First-principles data

With binary-encounter-Bethe (BEB) theory on Hartree-Fock orbitals with an ωB97M-V threshold, we obtain for gaseous tBuCOOH (name: pivalic acid) (remark: not checked against measurements) an electron-impact ionisation rate coefficient for Maxwellian electrons at kT = 2 eV of 1.4e-16 m³/s, an electron-impact ionisation rate coefficient for Maxwellian electrons at kT = 3 eV of 1.5e-15 m³/s, an electron-impact ionisation rate coefficient for Maxwellian electrons at kT = 5 eV of 1.3e-14 m³/s and an electron-impact ionisation rate coefficient for Maxwellian electrons at kT = 10 eV of 8.1e-14 m³/s.

With binary-encounter-Bethe (BEB) theory on Hartree-Fock orbitals with an ωB97M-V threshold, we obtain for gaseous 2-C4F8 (name: (E)-octafluoro-2-butene) (remark: not checked against measurements) an electron-impact ionisation rate coefficient for Maxwellian electrons at kT = 2 eV of 4.1e-17 m³/s, an electron-impact ionisation rate coefficient for Maxwellian electrons at kT = 3 eV of 4.7e-16 m³/s, an electron-impact ionisation rate coefficient for Maxwellian electrons at kT = 5 eV of 4.8e-15 m³/s and an electron-impact ionisation rate coefficient for Maxwellian electrons at kT = 10 eV of 4.1e-14 m³/s.

Calculations on gaseous SiF3(SMe) (name: trifluoro(methanethiolato)silane) with binary-encounter-Bethe (BEB) theory on Hartree-Fock orbitals with an ωB97M-V threshold (remark: not checked against measurements) yield an electron-impact ionisation rate coefficient for Maxwellian electrons at kT = 2 eV of 1.5e-16 m³/s, an electron-impact ionisation rate coefficient for Maxwellian electrons at kT = 3 eV of 1.3e-15 m³/s, an electron-impact ionisation rate coefficient for Maxwellian electrons at kT = 5 eV of 9.7e-15 m³/s and an electron-impact ionisation rate coefficient for Maxwellian electrons at kT = 10 eV of 5.8e-14 m³/s.

With binary-encounter-Bethe (BEB) theory on Hartree-Fock orbitals with an ωB97M-V threshold, we obtain for gaseous MoMeCl3 (name: trichloro(methyl)molybdenum) (remark: not checked against measurements; Hartree-Fock's electronic state may differ from DFT's) an electron-impact ionisation rate coefficient for Maxwellian electrons at kT = 2 eV of 3.5e-16 m³/s, an electron-impact ionisation rate coefficient for Maxwellian electrons at kT = 3 eV of 2.9e-15 m³/s, an electron-impact ionisation rate coefficient for Maxwellian electrons at kT = 5 eV of 2e-14 m³/s and an electron-impact ionisation rate coefficient for Maxwellian electrons at kT = 10 eV of 1.1e-13 m³/s.